According to LAK on r2SCAN geometries, a Ga atom (neighbours O at 1.78, 1.82, 1.89 and 1.94 Å; nearest metal Ga at 2.66 Å; 3.71 Å from the defect) at an O vacancy (charge +2; the missing O was bonded to 2 In and 2 Ga; nearest metals Ga at 1.7 Å, Ga at 2.2 Å, In at 2.5 Å, In at 2.9 Å and Ga at 3.1 Å) in amorphous In-Ga oxide (In:Ga = 1:5) (remark: such values missed their lab check; a learned potential made the glass; includes a lasting rearrangement of the glass) has a ⁷¹Ga C_Q of -25.5 MHz and a quadrupolar asymmetry of 0.84.

At the LAK on r2SCAN geometries level, a Ga atom (bonded to 4 O; 3.43 Å from the defect) at interstitial H (charge -1; as a hydroxyl; nearest metals Zn at 2.4 Å, Zn at 2.4 Å, Zn at 2.5 Å, Zn at 2.6 Å and Ga at 2.7 Å) in amorphous Ga-Zn oxide (Ga:Zn = 1:1) (remark: such values missed their lab check; a learned potential made the glass; metals trap two of the electrons; includes a lasting rearrangement of the glass) shows a ⁷¹Ga C_Q of 34.6 MHz.

At the r2SCAN with semicore states level, a Ga atom (bonded to 4 O at 1.81 to 1.92 Å) in amorphous gallium-zinc oxide (5:1 Ga:Zn) (melt-quench model no. 6, without defects) (remark: such values missed their lab check; a learned potential made the glass) shows a ⁷¹Ga C_Q of -22.5 MHz.

At the LAK on r2SCAN geometries level, a Ga atom (bonded to 4 O; 2.51 Å from the defect) at interstitial H (charge +1; as a hydroxyl; nearest metals Ga at 2.5 Å, In at 2.6 Å, Zn at 2.7 Å, In at 2.8 Å and Ga at 2.8 Å) in amorphous phase of In-Ga-Zn-O with 2:3:1 cation stoichiometry (remark: such values missed their lab check; a learned potential made the glass) shows a ⁷¹Ga C_Q of 24.2 MHz.

According to r2SCAN with semicore states, a Ga atom (bonded to 4 O at 1.81 to 1.87 Å) in amorphous In-Ga oxide (In:Ga = 1:1) (defect-free, quenched sample 8) (remark: such values missed their lab check; a learned potential made the glass) has a ⁷¹Ga C_Q of 25.7 MHz.

According to HSE06 on r2SCAN geometries, a Ga atom (bonded to 4 O; 3.68 Å from the defect) at interstitial H (charge -1; as H on metal; nearest metals Ga at 1.6 Å, Ga at 1.8 Å, Ga at 2.8 Å, Ga at 2.8 Å and Ga at 3.0 Å) in glassy Ga2O3 (remark: such values missed their lab check; a learned potential made the glass; usually not the lowest form at this charge; includes a lasting rearrangement of the glass; the sign means little, as η is near 1) has a ⁷¹Ga C_Q of 23.6 MHz.

According to LAK on r2SCAN geometries, a Ga atom (bonded to 4 O; 3.61 Å from the defect) at an O vacancy holding one H (charge -1; as H on metal; the missing O was bonded to 2 Ga and 1 Zn; nearest metals Ga at 1.7 Å, Zn at 2.0 Å, Ga at 2.5 Å, Zn at 3.0 Å and Ga at 3.1 Å) in amorphous gallium-zinc oxide (2:1 Ga:Zn) (remark: such values missed their lab check; a learned potential made the glass; metals trap two of the electrons; the sign means little, as η is near 1) has a ⁷¹Ga C_Q of 10.8 MHz.

According to HSE06 on r2SCAN geometries, a Ga atom (bonded to 5 O; 3.84 Å from the defect) at an O vacancy holding one H (charge -1; as H on metal; the missing O was bonded to 1 In, 1 Ga and 1 Zn; nearest metals Ga at 1.8 Å, Zn at 1.9 Å, Zn at 2.5 Å, In at 2.7 Å and Ga at 3.6 Å) in amorphous phase of In-Ga-Zn-O with 2:1:2 cation stoichiometry (remark: such values missed their lab check; a learned potential made the glass; it may ionize in a larger cell; metals trap two of the electrons, and in HSE06 such forms are almost never as stable as charge +1) has a ⁷¹Ga C_Q of -21.4 MHz.

At the r²SCAN level, a Ga atom (bonded to 4 O; 3.70 Å from the defect) at an O vacancy with one H 2.4 Å away (charge -1; as H on metal; the missing O was bonded to 1 Ga and 3 Zn; the metals nearest to the vacant site are Zn at 1.6 Å, Ga at 1.8 Å, Zn at 2.0 Å, Zn at 2.5 Å and Zn at 3.5 Å) in amorphous gallium-zinc oxide (1:2 Ga:Zn) (remark: such values missed their lab check; a learned potential made the glass; metals trap two of the electrons, and in HSE06 such forms are almost never as stable as charge +1) shows a ⁷¹Ga C_Q of -20.1 MHz and a quadrupolar asymmetry of 0.80.

At the HSE06 on r2SCAN geometries level, a Ga atom (bonded to 4 O; 3.30 Å from the defect) at interstitial H (charge +1; as a hydroxyl; nearest metals Ga at 2.4 Å, Ga at 2.4 Å, Ga at 2.8 Å, Zn at 2.9 Å and Ga at 3.0 Å) in amorphous In-Ga-Zn oxide (In:Ga:Zn = 1:4:1) (remark: such values missed their lab check; a learned potential made the glass) shows a ⁷¹Ga C_Q of -18.2 MHz.

At the LAK on r2SCAN geometries level, a Ga atom (bonded to 5 O; 3.56 Å from the defect) at interstitial H (charge +1; as a hydroxyl; nearest metals Ga at 2.5 Å, In at 2.6 Å, Ga at 2.7 Å, Ga at 2.8 Å and In at 3.2 Å) in amorphous indium-gallium oxide (1:2 In:Ga) (remark: such values missed their lab check; a learned potential made the glass) shows a ⁷¹Ga C_Q of 14.7 MHz.

According to r²SCAN, a Ga atom (bonded to 4 O; 3.48 Å from the defect) at interstitial H (charge -1; as H on metal; nearest metals Ga at 1.5 Å, Ga at 2.6 Å, Ga at 2.8 Å, Ga at 3.4 Å and Zn at 3.4 Å) in amorphous In-Ga-Zn oxide (In:Ga:Zn = 1:2:1) (remark: such values missed their lab check; a learned potential made the glass; usually not the lowest form at this charge; includes a lasting rearrangement of the glass) has a ⁷¹Ga C_Q of 11.9 MHz and a quadrupolar asymmetry of 0.12.

At the LAK on r2SCAN geometries level, a Ga atom (with a share of the trapped electrons; neighbours O at 1.87, 1.95 and 1.97 Å; nearest metal In at 2.65 Å; 1.81 Å from the defect) at an O vacancy holding one H (charge -1; as H on metal; the missing O was bonded to 2 In and 1 Ga; nearest metals In at 1.6 Å, Ga at 1.8 Å, In at 2.2 Å, In at 3.5 Å and In at 3.5 Å) in amorphous indium-gallium oxide (2:1 In:Ga) (remark: such values missed their lab check; a learned potential made the glass; it may ionize in a larger cell; metals trap two of the electrons, and in HSE06 such forms are almost never as stable as charge +1) shows a ⁷¹Ga C_Q of 18.8 MHz and a quadrupolar asymmetry of 0.30.

According to LAK on r2SCAN geometries, a Ga atom (bonded to 4 O at 1.82 to 1.89 Å) (the higher in coupling of 2 such) in amorphous In-Ga-Zn oxide (In:Ga:Zn = 1:3:2) (defect-free, quenched sample 8) (remark: such values missed their lab check; a learned potential made the glass) has a ⁷¹Ga C_Q of 14.9 MHz.

At the LAK on r2SCAN geometries level, a Ga atom (bonded to 4 O at 1.82 to 1.89 Å) (the lower in coupling of 2 such) in amorphous gallium-zinc oxide (1:5 Ga:Zn) (melt-quench model no. 7, without defects) (remark: such values missed their lab check; a learned potential made the glass) shows a ⁷¹Ga C_Q of 11.9 MHz.

According to LAK on r2SCAN geometries, a Ga atom (bonded to 4 O at 1.84 to 1.91 Å) in amorphous In-Ga-Zn oxide (In:Ga:Zn = 3:2:1) (defect-free, quenched sample 5) (remark: such values missed their lab check; a learned potential made the glass) has a ⁷¹Ga C_Q of 15.1 MHz.

According to r²SCAN, a Ga atom (neighbours O at 1.83, 1.87 and 1.96 Å; H at 1.53 Å; nearest metal In at 3.04 Å; 1.53 Å from the defect) at an O vacancy holding two H (charge 0; as two H on metals; the missing O was bonded to 2 In and 2 Ga; nearest metals Ga at 1.8 Å, In at 2.3 Å, Ga at 2.5 Å, In at 2.6 Å and Ga at 3.5 Å) in amorphous indium-gallium oxide (3:1 In:Ga) (remark: such values missed their lab check; a learned potential made the glass; the sign means little, as η is near 1) has a ⁷¹Ga C_Q of 25.2 MHz and a quadrupolar asymmetry of 0.97.

At the LAK on r2SCAN geometries level, a Ga atom (bonded to 4 O; 3.33 Å from the defect) at an O vacancy holding one H (charge -1; as H on metal; the missing O was bonded to 1 In, 1 Ga and 2 Zn; nearest metals Ga at 2.0 Å, Zn at 2.1 Å, Zn at 2.1 Å, In at 2.5 Å and Ga at 3.3 Å) in amorphous phase of In-Ga-Zn-O with 3:1:2 cation stoichiometry (remark: such values missed their lab check; a learned potential made the glass; it may ionize in a larger cell; metals trap two of the electrons, and in HSE06 such forms are almost never as stable as charge +1) shows a ⁷¹Ga C_Q of 8.5 MHz.